DFT results

PBE0-D3(BJ)/SMD//B3LYP-D4 gives Ta–N bond cleavage in TaO(OH)2-NHTaO(OH)2 (a cluster model of an oxidized tantalum nitride surface) by HF2⁻ in aqueous solution (3 further explicit waters, etchant at 1 mol/L, a path on which the metal first binds the new group) (remark: this method missed its lab check; the metal has fewer neighbors than in many solids, so may react far more easily than its film; the metal may hold too few waters; ωB97M-V's barriers on metals are below measured ones; forms with a further bridge, which can be much lower, were left out) a free energy of activation ΔG_act (25 °C, max. rise from reactants or any prior minimum) of 37.2 kJ mol⁻¹ and a common logarithm of the transition-state theory (TST) rate per bond per second in 1 molar etchant at 25 °C of 6.3.

hybrid DFT (HSE06) predicts that a B atom occupying a Si lattice site in alpha-quartz silicon(IV) oxide [P3221, No. 154] (in its lowest form at each charge) (remark: not checked against measurements) has a change in defect formation energy at -1.5% volumetric strain under hydrostatic deformation, charge state -1, Fermi level at the VBM of -45 meV, a change in defect formation energy at +1.5% volumetric strain under hydrostatic deformation, charge state -1, Fermi level at the VBM of 41 meV, a change in defect formation energy at -2% biaxial strain in the (001) plane for charge state -1, with the Fermi level at the VBM of -94 meV, a change in defect formation energy at +2% biaxial strain in the (001) plane for charge state -1, with the Fermi level at the VBM of 72 meV, a change in defect formation energy at -1% strain under uniaxial stress along [100] for charge state -1, most favorable orientation, Fermi level at the VBM of -29 meV and a change in defect formation energy at +1% strain under uniaxial stress along [100] for charge state -1, most favorable orientation, Fermi level at the VBM of -6 meV.

ωB97M-V/C-PCM//B3LYP-D4 gives the aqueous cleavage of the In-O bond of InF2(H2O)-OIn(OH)2(H2O) (a cluster model of In2O3) by water (3 further explicit waters, in pure water, hydrolysis) (remark: this method missed its lab check; the metal has fewer neighbors than in many solids, so may react far more easily than its film; the metal may hold too few waters; ωB97M-V's barriers on metals are below measured ones; forms with a further bridge, which can be much lower, were left out) a free energy of activation ΔG_act (25 °C, max. rise from reactants or any prior minimum) of 58.3 kJ mol⁻¹ and a log10 of the Eyring rate constant per bond (s⁻¹) in pure water at 25 °C of 2.6.

r²SCAN+rVV10 predicts that polar orthorhombic (Pca21) Hf0.5Zr0.5O2 with N on 9.38% of the anion sites and compensating vacancies on 4.69% of the O sites (stress-free, one quasi-random Hf16Zr16O55N6 cell) (remark: a more distorted form of the stress-free polar phase is lower) has a mean Bader charge on Hf atoms of 2.70 e, a mean Bader charge on Zr atoms of 2.63 e, a mean Bader charge on O atoms of -1.36 e and a mean Bader charge on N atoms of -1.74 e.

DFT (r2SCAN) gives Si on a lattice site in diamond-cubic germanium (at the measured lattice, charge 0, Td symmetry, local vibrational mode: the only one, 3-fold degenerate) a fraction of the mode's kinetic energy localized on the defect's Si atom of 0.79, a fraction of the mode's kinetic energy on a Ge atom 2.41 Å from the defect's Si atom (largest fraction among 4 such atoms) of 0.05, a fraction of the mode's kinetic energy on a Ge atom 2.41 Å from the defect's Si atom (2nd largest fraction among 4 such atoms) of 0.05, a fraction of the mode's kinetic energy on a Ge atom 2.41 Å from the defect's Si atom (3rd largest fraction among 4 such atoms) of 0.05 and a squared amplitude of the normalized mass-weighted eigenvector on a Ge atom 2.41 Å from the defect Si, 4th largest of 4 such values of 0.05.

DFT (r2SCAN) gives a Ga atom (with a share of the trapped electrons; neighbours O at 1.87, 1.88 and 1.89 Å; nearest metal Ga at 2.55 Å; 1.83 Å from the defect) at an O vacancy (charge 0; the missing O was bonded to 2 Ga and 1 Zn; nearest metals Ga at 1.5 Å, Ga at 1.8 Å, Ga at 3.2 Å, Zn at 3.3 Å and Zn at 3.4 Å) in amorphous oxide with a metal composition of In:Ga:Zn = 1:1:2 (remark: not checked against measurements; a learned potential made the glass; includes a lasting rearrangement of the glass; with the core hole its sign may differ) an initial-state contribution to the Ga 1s binding energy shift from the average over Ga atoms in the defect-free film of -0.14 eV and a change in the atom's initial-state Ga 1s binding energy on introducing the defect of 0.21 eV.

r²SCAN-D4//ωB97X-D3(BJ) gives the gas-phase reaction WF6 + Si(OH)2(OSiH3)2 → W(OSi(OH)(OSiH3)2)F5 + HF (second reactant: a molecular model of a geminal silanol; surface modeled: silica) (remark: not checked against measurements) a ΔH‡ (298 K, singlet path, vs. separated reactants) of 43.3 kJ mol⁻¹.

B2GP-PLYP-D3(BJ)//ωB97X-D3(BJ) gives gaseous AlH3(PMe3) (name: trihydrido(trimethylphosphine)aluminium) (remark: not checked against measurements) a vertical IP of 9.64 eV and an adiabatic ionisation potential (AIP) for forming the cation as weakly bound fragments of 7.70 eV.